GGA-PBEsol predicts that Na2CdSnSe4 (C2/m) has a minimum first-shell distance around Se of 2.673 Å and a first-shell Se bond distance (max.) of 3.056 Å. rVV10 gives ordered GeS0.25Se0.75 (Pm) a minimum first-shell distance around Se of 2.618 Å and a first-shell Se bond distance (max.) of 2.631 Å. GGA-PBEsol predicts that Ge2Bi2SeTe4 (Cm) has a minimum first-shell distance around Se of 2.829 Å and a first-shell Se bond distance (max.) of 3.025 Å. r2SCAN meta-GGA predicts that Ge7Se6Te (C2/m) (at 3 gigapascals) (remark: doubtful) has a minimum first-shell distance around Se of 2.736 Å and a first-shell Se bond distance (max.) of 2.832 Å. GGA-PBE predicts that kieserite-type MgH2SeO5 has a minimum first-shell distance around Se of 1.658 Å and a first-shell Se bond distance (max.) of 1.684 Å. GGA-PBEsol gives Bi2Sb2Se3Te3 (C2/m) a minimum first-shell distance around Se of 2.744 Å and a first-shell Se bond distance (max.) of 3.147 Å. GGA-PBE gives Cd2Hg2S2TeSe (Pm) a minimum first-shell distance around Se of 2.687 Å and a first-shell Se bond distance (max.) of 2.731 Å. PBE+D3(BJ) gives ordered MoS0.25Se1.75 (Pm) a minimum first-shell distance around Se of 2.520 Å and a first-shell Se bond distance (max.) of 2.532 Å. GGA-PBEsol predicts that indium vanadium selenide (InVSe4) (P21/c) has a minimum first-shell distance around Se of 2.441 Å and a first-shell Se bond distance (max.) of 2.906 Å. PBE+D3(BJ) gives NbW3S7Se (Pm) a minimum first-shell distance around Se of 2.534 Å and a first-shell Se bond distance (max.) of 2.537 Å. GGA-PBEsol predicts that Sn4S5SeTe2 (Cm) has a minimum first-shell distance around Se of 2.687 Å and a first-shell Se bond distance (max.) of 2.721 Å. GGA-PBEsol predicts that gallium selenide (Ga6Se7) (P21/m) (remark: doubtful) has a minimum first-shell distance around Se of 2.478 Å. r²SCAN+D3(BJ) gives ordered WS0.5Se1.5 (C2/m) a minimum first-shell distance around Se of 2.524 Å and a first-shell Se bond distance (max.) of 2.539 Å. GGA-PBEsol gives Cd3SeTe2 (Cm) a minimum first-shell distance around Se of 2.642 Å and a first-shell Se bond distance (max.) of 2.675 Å. PBE+D3(BJ) gives Mo4S3Se4Te (Pm) a minimum first-shell distance around Se of 2.525 Å and a first-shell Se bond distance (max.) of 2.536 Å. GGA-PBEsol predicts that SnGeSe2 (Pm) has a minimum first-shell distance around Se of 2.619 Å and a first-shell Se bond distance (max.) of 3.246 Å.